First-principles data

(001) orthorhombic WCr2Si6 surface [C222, orthorhombic], 19.2 Å film by PET-OMat-S (machine-learned potential) -> surface energy γ 1.62 J/m²
Ni3Te2 [P21/m], (001) surface, 15.2 Å film by WC (remark: doubtful: it includes the strain energy of another functional's geometry) -> surface energy γ 0.87 J/m²
(100) rutile VO2 surface, 11.5 Å film by SevenNet-0 (machine-learned potential) -> surface energy γ 0.64 J/m²
InAlO3 [C2/m], (100) surface, 18.9 Å film by PBEsol -> surface energy γ 0.50 J/m²
(10-10) hexagonal MoN surface [P63/mmc, hexagonal], 7.4 Å film by PBE -> surface energy γ 2.00 J/m²
InGa2As3 [Imm2], (100) surface, 6.1 Å film by revPBE+D3(BJ) (remark: doubtful: it includes the strain energy of another functional's geometry) -> surface energy γ 0.89 J/m²
(100) monoclinic VReSi4 surface [C2/m, monoclinic], 15.4 Å film by r2SCAN (remark: doubtful: it includes the strain energy of another functional's geometry) -> surface energy γ 2.47 J/m²
(010) orthorhombic YVSi2 surface [Pmc21, orthorhombic], 16.1 Å film by SevenNet-l3i5 (machine-learned potential) -> surface energy γ 1.34 J/m²
(110) NaCl-type KH surface, 7.9 Å film by rev-vdW-DF2 (remark: doubtful: it includes the strain energy of another functional's geometry) -> surface energy γ 0.38 J/m²
Ga [Cmce], (100) surface, 9.1 Å film by PBEsol -> surface energy γ 0.64 J/m² [measured: Ga (Cmce): mean surface energy = 0.767 J/m² (283 to 293 K)]
TaNbC2 [P-6m2], (11-20) surface, 7.6 Å film by PBEsol -> surface energy γ 2.76 J/m²
(11-20) rhombohedral Ca2NBr surface [R-3m, rhombohedral], 3.7 Å film by PBE+D4 (remark: doubtful: it includes the strain energy of another functional's geometry) -> surface energy γ 0.64 J/m²